First-principles data

Mg6SeS5 (space group C2/m, #12), for T = 600 K
functional: r²SCAN
lattice thermal conductivity within one 100 nm grain (a): 2.4 W/(m K)
lattice thermal conductivity within one 100 nm grain (b): 2.3 W/(m K)
lattice thermal conductivity within one 100 nm grain (c): 2.5 W/(m K)

SrAgAs (space group P63/mmc, #194)
functional: r²SCAN
vibrational free energy (50 K): 20 meV/atom
vibrational free energy (100 K): 13 meV/atom
vibrational free energy (200 K): -14 meV/atom
vibrational free energy (298 K): -53 meV/atom
vibrational free energy (600 K): -217 meV/atom
vibrational free energy (1000 K): -495 meV/atom

NaMnF4 (space group P21/c, #14)
functional: r2SCAN+U
rms displacement along one axis at 0 K (Na): 0.067 Å
rms displacement along one axis at 0 K (Mn): 0.042 Å
rms displacement along one axis at 0 K (F): 0.067 Å

Ba2Ta15O32 (space group R-3, #148), for T = 600 K
functional: r²SCAN
frequency below which heat is carried (50%): 41 cm-1
frequency below which heat is carried (90%): 163 cm-1

Sr3CoRuO6 (space group C2/c, #15), for T = 600 K
functional: r2SCAN+U
median free path (heat carriers): 9.0 nm
median speed (heat carriers): 3.1 km/s
median lifetime (heat carriers): 2.5 ps

CaGe (space group Cmcm, #63)
functional: r²SCAN
superconducting temperature at other mu star (0.10): 0.00 K
superconducting temperature at other mu star (0.16): 0.00 K

CsBaVS4 (space group Pnma, #62), for T = 300 K
functional: r2SCAN+rVV10
frequency below which heat is carried in 100 nm grains (50%): 31 cm-1
frequency below which heat is carried in 100 nm grains (90%): 98 cm-1

Sr2ZnSbAs (space group Cmc21)
functional: r2SCAN+rVV10
remark: without LO-TO splitting
highest zone-center phonon: 182 cm⁻¹

rock-salt rubidium chloride
functional: r2SCAN+rVV10 and r2SCAN
electron Frohlich coupling: 3.55
electron polaron binding: 83 meV
electron polaron mass: 0.93 m_e
hole Frohlich coupling: 9.49
mean longitudinal polar phonon: 22 meV

gadolinium oxybromide (space group P4/nmm, #129), for T = 300 K
functional: r2SCAN+rVV10
median speed (heat carriers along the best direction): 2.0 km/s
median lifetime (heat carriers along the best direction): 8.6 ps

Heusler Co2MnGa (space group Fm-3m, #225)
functional: r²SCAN
rms displacement along one axis at 0 K (Co): 0.038 Å
rms displacement along one axis at 0 K (Mn): 0.038 Å
rms displacement along one axis at 0 K (Ga): 0.037 Å

Ga3BN4 (space group Cm, #8), p-type transport
functional: HSE06 + spin-orbit coupling
highest power factor over relaxation time (300 K): 5.4 ×10¹⁰ W/(m K² s)
highest power factor over relaxation time (600 K): 22 ×10¹⁰ W/(m K² s)
highest power factor over relaxation time (900 K): 46 ×10¹⁰ W/(m K² s)

BaZnZr2N4 (space group Cmcm, #63)
functional: HSE06 + spin-orbit coupling
undoped Seebeck coefficient with scattering by density of states (900 K): -832 μV/K

Ge2SeS (space group Pmc21), holes
functional: HSE06 + spin-orbit coupling
Seebeck coefficient at 600 K (doping 1e+18 per cm³): 642 μV/K
Seebeck coefficient at 600 K (doping 1e+19 per cm³): 445 μV/K
Seebeck coefficient at 600 K (doping 1e+20 per cm³): 259 μV/K
Seebeck coefficient at 600 K (doping 1e+21 per cm³): 110 μV/K

SrHfF6 (space group P21/c)
functional: r²SCAN
static dielectric constant: 7.2

Sc3AlO (space group Cmcm, #63)
functional: r²SCAN
electron phonon coupling lambda: 0.32
three lowest branches share of lambda: 23 %
superconducting temperature: 0.00 K
superconducting temperature anisotropic: 0.00 K
Sommerfeld coefficient with phonon enhancement: 9.9 mJ/(K² mol of formula units)
states of both spins at Fermi level: 0.64 per eV per atom

Y3MgAlS7 (space group P63, #173), p-type transport
functional: HSE06 + spin-orbit coupling
Seebeck coefficient at 300 K (doping 1e+18 per cm³): 495 μV/K
Seebeck coefficient at 300 K (doping 1e+19 per cm³): 305 μV/K
Seebeck coefficient at 300 K (doping 1e+20 per cm³): 153 μV/K
Seebeck coefficient at 300 K (doping 1e+21 per cm³): 40 μV/K

vacancy-ordered double perovskite cesium chloroplatinate (space group Fm-3m, #225), p-type transport
functional: r2SCAN + spin-orbit coupling
remark: The holes are so heavy that they may hop rather than move in bands, which the calculation assumes
Seebeck coefficient at 900 K (doping 1e+18 per cm³): 780 μV/K
Seebeck coefficient at 900 K (doping 1e+19 per cm³): 582 μV/K
Seebeck coefficient at 900 K (doping 1e+20 per cm³): 382 μV/K
Seebeck coefficient at 900 K (doping 1e+21 per cm³): 178 μV/K

KZn2(BO3)Cl2 (space group R32, #155)
functional: r²SCAN
strongest infrared line: 1269 cm-1
strongest infrared line's intensity: 2759 km/mol
total infrared intensity: 4146 km/mol
highest polar longitudinal frequency: 1330 cm-1

SrInAlTe4 (space group P4/nbm, #125), for T = 300 K
functional: r2SCAN+rVV10
lattice thermal conductivity: 1.8 W/(m K)
isotopically pure lattice thermal conductivity: 1.8 W/(m K)
lattice thermal conductivity in 100 nm grains: 1.2 W/(m K)
lattice thermal diffusivity: 1.6 mm²/s
isochoric heat capacity: 1.14 MJ/(m³ K)
heat capacity weighted anharmonic linewidth percent of frequency: 1.5

Ruddlesden–Popper Sr2FeO3F
functional: r2SCAN+U and HSE06
electronic permittivity: 3.64
ionic permittivity: 13.9
refractive index: 1.91
birefringence: 0.163
reflectance below the gap: 0.097
electronic polarisability: 11.0 Å³ per formula unit

MgPdPt4Sb (space group P4/mmm, #123)
functional: r²SCAN
phonon-limited resistivity at 300 K: 10.0 μΩ cm

AuSbO3 (space group C2/m)
functional: r²SCAN
mean phonon frequency: 351 cm-1
Debye temperature of the mean phonon frequency: 673 K
widest phonon gap: 86 cm-1
zero point energy: 65.2 meV/atom
isochoric specific heat at 298 K: 0.258 J/(g K)

Mn2GaCr3Se8 (space group R-3m, #166), for T = 600 K
functional: r²SCAN
cubic forces at classical thermal displacements percent of harmonic: 25
four phonon percent of heat carrying phonons scattering: 10
tunnelling percent of conductivity: 7